First-principles data

Q: What does HSE06 hybrid DFT give for Ga2SiS (I-42d) (+1% uniaxial strain along [100])?
A: The computed band gap is 2.06 eV.

Task: estimate the HSE06 hybrid DFT result for Ti6PdAu (Pm-3).
Answer: computed band gap 0.00 eV

Task: estimate the HSE06 hybrid DFT result for Rb2NaScCl6 (Fm-3m) (on the lattice of Rb2NaAlCl6).
Answer: computed band gap 5.61 eV

Task: estimate the DFT-LDA result for La2S2Po (C2/m).
Answer: computed band gap 1.41 eV

Task: estimate the HSE12s+SOC result for Zr2SbS (R3m).
Answer: computed band gap 0.00 eV

Q: What does HSE06 hybrid DFT give for LiFeCl4 (Cmmm)?
A: The computed band gap is 2.76 eV.

Task: estimate the SCAN result for InScMo2O8 (P-3m1) (on the lattice of InAlMo2O8).
Answer: computed band gap 2.28 eV

Task: estimate the HSE06 hybrid DFT result for SrZrO2Te (P4mm).
Answer: computed band gap 1.85 eV

Task: estimate the M06-HF result for AgAuZnSiTe4 (I-4).
Answer: computed band gap 5.25 eV

Task: estimate the N12 result for Hf5ZrO6 (P-6) (under +4.5% shear between [1-100] and [0001]).
Answer: computed band gap 0.00 eV

Task: estimate the HSE06+D3(BJ) result for Hf2TiSSe5 (Cm) (under an applied pressure of 6 GPa).
Answer: computed band gap 0.00 eV

Task: estimate the HSE06 hybrid DFT result for BaSnN2 (I-42d).
Answer: computed band gap 2.52 eV